First-principles data

free pair of neutral helium and arsenic atoms, state: lowest found, energy reference: free atoms
functional: scalar-relativistic MP2
remark: not checked against measurements
interaction energy (1.3 Å apart): 4.706 eV
interaction energy (1.4 Å apart): 3.712 eV
interaction energy (1.5 Å apart): 3.095 eV
interaction energy (1.6 Å apart): 2.705 eV
interaction energy (1.8 Å apart): 1.840 eV
interaction energy (2 Å apart): 1.029 eV

Sc substituting for Al at the asymmetric 35.4° grain boundary (1 -4 1)/(-11 -4 5) (Σ27) in L12 Al3Sc, lowest arrangement found, 0.94 antisite atoms per nm²
functional: r²SCAN + Landauer transport
remark: this method missed its lab check on pure metals' clean boundaries
specific resistance: 1.79 fΩ m²
mean electron reflection probability (incident from the (1 -4 1) grain): 51.1 %
mean electron reflection probability (incident from the (-11 -4 5) grain): 50.0 %
Landauer conductance per area: 0.2821 ×10¹⁵ S/m²

the gas-phase dissociative electron attachment e⁻ + HfCl2(OEt) → HfCl(OEt)⁻ + Cl
functional: ωB97M-V//ωB97X-D3(BJ)
remark: not checked against measurements
thermochemical threshold energy at 0 K: 4.37 eV

a 3-layer stack of MoS2 in AbA BaB AbA stacking, sites lettered from the bottom, anions in capitals
functional: HSE06 on r²SCAN+rVV10 geometries
remark: not checked against measurements
valence band maximum relative to the vacuum above (at Γ): -5.848 eV
share of the valence band maximum on layer 1 from the bottom: 21 %
share of the valence band maximum on layer 2 from the bottom: 58 %
share of the valence band maximum on layer 3 from the bottom: 21 %
conduction band minimum relative to the vacuum above (at K): -4.220 eV
share of the conduction band minimum on layer 1 from the bottom: 0.00 %

hexagonal gallium mononitride, V$_{Ga}$-Al$_{Ga}$ complex, charge -2, spin 1/2, about C1 symmetry, nucleus: Ga with 4 N at 1.92 to 1.96 Å, 1.92 Å from the atom with the most spin
functional: DD-PBE0 on HSE06 geometries
quadrupole coupling eQVzz/h of ⁶⁹Ga: 14.2 MHz
net spin on the atom (in its Voronoi cell): -0.004 electrons

perovskite SrHfO$_{3}$ supercell of 8 formula units with 1 Hf replaced by Ca and 1 O removed, stress-free P1 cell, most stable ordering found, pseudocubic frame with a ≤ b ≤ c
functional: DFT (PBEsol)
remark: not checked against measurements; includes local shifts around the defects
mean polar displacement of Hf along a: 0.033 Å
mean polar displacement of Hf along b: 0.007 Å
mean polar displacement of Hf along c: 0.007 Å

hydroxylated monoclinic ZrO2(-111), with 4.5 bridging OH per nm², reaction O-H* + Ru(tmm)(CO)3 → O-Ru(CO)3(tmm·H)* (Ru(tmm)(CO)3 = tricarbonyl(trimethylenemethane)ruthenium) at a full inhibitor layer of butanethiol (bound by BuSH + OH* → C4H9S* + H2O; 3.0 per nm²), less one molecule per cell,, 1.33 nm² cell
functional: ωB97M-V//r²SCAN+rVV10
remark: not checked against measurements; an unconfirmed saddle
transition-state energy (relative to the separated reactants): 0.58 eV
activation barrier (from the adsorbed state): 1.63 eV
shift of the transition-state energy by the inhibitor (inhibited less uninhibited surface, each at its best site): 0.13 eV

4H-carborundum, Nb$_{Si}$ defect, Wyckoff site 2a, coordination number 4 with C ligands, mean distance 1.88 Å, each chemical potential equal to the energy per atom of the pure element
functional: rev-vdW-DF2 with HSE06 band edges
remark: not checked against measurements
formation energy with Fermi level in mid gap: 2.86 eV
most stable charge with Fermi level in mid gap: 1 e

clean Co(0001), Mo atom (bonded to 5 Cl, and to 4 Co of the surface) of intact adsorbed MoCl5, adsorbed at an areal density of 1.19/nm²
functional: r²SCAN on r²SCAN+rVV10 geometries
remark: at best metastable, as a reacted form is lower; may include a change of magnetic state
Bader charge of Mo (with the core hole, counting its charge): 0.99 e
local spin moment of Mo (with the core hole): 1.31 μB
adsorbate's gain of Bader electrons with the core hole (which overstates the charge transfer): 1.25

Si dangling bond (backed by two Ge and one O) with added H near the interface of HfO2/SiO2 on Si0.75Ge0.25(001) strained to Si, d = 0.4 Å from interface 4 into Si$_{0.75}$Ge$_{0.25}$, lower Si$_{0.75}$Ge$_{0.25}$(001)/SiO$_{2}$ interface
functional: HSE06 hybrid DFT
remark: one site in one model; a lower structure may be missing; this method missed its lab check
binding energy (positive if bound) relative to a free H atom (charge 0 before and after): 3.64 eV
binding energy (positive if bound) relative to a free H atom (Fermi level at the VBM of Si0.75Ge0.25): 3.64 eV
binding energy (positive if bound) relative to a free H atom (Fermi level at mid-gap of Si0.75Ge0.25): 3.64 eV
binding energy (positive if bound) relative to a free H atom (Fermi level at the CBM of Si0.75Ge0.25): 3.43 eV

the gas-phase reaction Al(N(CH3)2)2(iPr-amd) → AlH(N(CH3)2)(iPr-amd) + CH3NCH2, iPr-amd: N,N'-diisopropylacetamidinate
functional: PBE0-D3(BJ)
magnitude of the transition state's imaginary frequency: 357 cm-1
C-H distance in the transition state (breaking bond): 1.80 Å
Al-N distance in the transition state (breaking bond): 2.171 Å
Al-H distance in the transition state (forming bond): 1.701 Å

B$_{3}$Rh$_{7}$ (P6$_{3}$mc), r2SCAN-optimized geometry
functional: r²SCAN + spin-orbit coupling + Boltzmann transport with a constant mean free path
remark: not checked against measurements
transverse orbital magnetoresistance Δρ/ρ (averaged over three axes, with field times mean free path at 100 T nm): 4.3 %
transverse orbital magnetoresistance Δρ/ρ (averaged over three axes, with field times mean free path at 1000 T nm): 65 %
longitudinal orbital magnetoresistance Δρ/ρ (averaged over three axes, with field times mean free path at 100 T nm): 1.1 %
longitudinal orbital magnetoresistance Δρ/ρ (averaged over three axes, with field times mean free path at 1000 T nm): 13 %

gas-phase reaction Al(N(CH3)2)2(Me-amd) → Al(N(CH3)2)2 + Me-amd, Me-amd: N,N'-dimethylacetamidinate
functional: a collision-limit estimate on ωB97M(2)//PBE0-D3(BJ) with Lindemann falloff
remark: not checked against measurements
log10 of an upper bound on the rate constant in s⁻¹ (300 °C, in 100 Pa of N2): -24.5

amorphous indium gallium zinc oxide with an atomic ratio of In:Ga:Zn = 4:1:1, In atom (bonded to 5 O; 3.80 Å from the defect) at an O vacancy holding one H (charge +1; as H on metal; the missing O was bonded to 1 In and 2 Ga; nearest metals Ga at 1.8 Å, In at 2.3 Å, Ga at 2.7 Å, In at 3.6 Å and In at 3.6 Å)
functional: r2SCAN meta-GGA
remark: such values missed their lab check, which had only other elements; a learned potential made the glass
quadrupole coupling C_Q of ¹¹⁵In: -155 MHz
field-gradient asymmetry η: 0.51

reaction SiHN(CH3)2* → N(CH3)2* + SiH* on Si/Ti-terminated C54-TiSi2(131) (axes a < b < c)
functional: rev-vdW-DF2
N-Si distance in the transition state (breaking bond): 2.37 Å
magnitude of the transition state's imaginary frequency (rigid slab): 137 cm-1
net Bader charge on the adsorbate in the transition state: -0.47 e
zero-point correction to the forward barrier: -0.03 eV

fluorinated α-Al2O3(0001), with 10.2 F per nm², reaction Al(NH3)* + 3 F* → Al vacancy + AlF3(NH3)(g) at a top Al atom (originally bonded to 3 F and 3 O), in a rebuilt form of the surface, 1.37 nm² cell
functional: r²SCAN+rVV10
remark: not checked against measurements; a state may be metastable; the starting site has a lower form; the surface has many rebuilt forms, and lower ones may exist
desorption energy of the etch product: 5.14 eV

CHCHCC* dissociation into C$_{2}$H$_{2}$* and C2* on Mo(110)
functional: harmonic transition-state theory on RPBE//rev-vdW-DF2
log10 of the forward rate constant in s⁻¹ (200 °C): 9.8
log10 of the forward rate constant in s⁻¹ (300 °C): 10.3
log10 of the forward rate constant in s⁻¹ (400 °C): 10.7
log10 of the backward rate constant in s⁻¹ (300 °C, per site at unit coverages): 0.5

amorphous SiO2 with 4.1 OH per nm², reaction O-H* + Ge2H6 → O-GeH3* + GeH4, 1.45 nm² cell, gas at 10 Pa
functional: transition-state theory on ωB97M-V//r²SCAN+rVV10
remark: r2SCAN+rVV10 missed its lab check on sticking probabilities; one patch of a glass that a learned potential made; the slab has a lower form; with estimated vibrations
log10 of the rate constant of the reaction from the adsorbed state in s⁻¹ (250 °C): -9.5

wurtzite ZnO (P63mc), vacancy of Zn, charge -1, spin 1/2, about Cs symmetry, nucleus: Zn with 4 O at 1.94 to 2.00 Å, 2.0 Å from the atom with the most spin, mean of 2 alike
functional: HSE06 hybrid DFT
remark: the isotropic part lacks core polarization
principal ⁶⁷Zn hyperfine value (smallest in size): -16.3 MHz
principal ⁶⁷Zn hyperfine value (middle in size): -17.2 MHz
principal ⁶⁷Zn hyperfine value (largest in size): -21.8 MHz

Si$_{3}$N$_{4}$/Al$_{0.25}$Ga$_{0.75}$N structure with polar interfaces, N atom (bonded to 3 Ga at 1.86 to 1.87 Å; 5.6 Å from the defect's centre; 0.8 Å into the Al0.25Ga0.75N from the interface at the N face (000-1) of Al0.25Ga0.75N) at an N vacancy (charge -1; 1.4 Å into the amorphous Si3N4 from the interface at the N face (000-1) of Al0.25Ga0.75N) in a stack
functional: PBEsol ΔSCF on HSE06 geometries
remark: atoms' shifts narrowly missed their lab check; one small model of the interface; not converged with the cell's size
core-level N 1s binding-energy shift (relative to the mean line inside the Al0.25Ga0.75N without the defect): -1.05 eV
initial-state part of the N 1s shift (relative to the mean line inside the Al0.25Ga0.75N without the defect): -0.92 eV

t-ZrO$_{2}$:Sm (P42/nmc) with 18.8% Sm on the cation sublattice and 4.69% charge-compensating V_O on the O sublattice, fully relaxed, single Zr$_{26}$Sm$_{6}$O$_{61}$ SQS
functional: r²SCAN+rVV10
remark: the tetragonal cell is distorted, and is tetragonal only on average; nearer to cubic than to tetragonal
mean Bader charge of Sm: 2.21 e
mean Bader charge of Zr: 2.69 e
mean Bader charge of O: -1.36 e

TiAl$_{3}$ (titanium trialuminide) (I4/mmm), Hf$_{Al}$ defect, lowest-energy inequivalent site
functional: optB86b-vdW on r²SCAN geometries
remark: not checked against measurements
solution energy (against bulk Hf and bulk Al): 0.50 eV

amorphous InGaZnO4, O atom (bonded to 1 In and 3 Zn; 3.25 Å from the defect) at interstitial H (charge +1; as a hydroxyl; nearest metals Ga at 2.4 Å, Zn at 2.5 Å, Zn at 2.7 Å, Zn at 2.8 Å and Ga at 2.9 Å)
functional: LAK on r²SCAN geometries
remark: such values missed their lab check; a learned potential made the glass; includes a lasting rearrangement of the glass
quadrupole coupling C_Q of ¹⁷O: 1.59 MHz

clean Ru(0001), reaction Ru(EtCp)2 → C14H17Ru* + H* (by C-H scission; Ru(EtCp)2 = bis(ethylcyclopentadienyl)ruthenium) at a full inhibitor layer of ethanol (bound by EtOH → C2H5O* + ½ H2; 5.7 per nm²), 1.57 nm² surface unit cell, gas-phase pressure of 10 Pa
functional: transition-state theory on r²SCAN+rVV10
remark: not checked against measurements; assumes that the H is carried off; the inhibitors move aside, over an unknown barrier; with estimated vibrations
log10 of the net rate per site in s⁻¹, ignoring competing reactions (150 °C): -9.2
log10 of the net rate per site in s⁻¹, ignoring competing reactions (250 °C): -7.8
log10 of the net rate per site in s⁻¹, ignoring competing reactions (350 °C): -6.7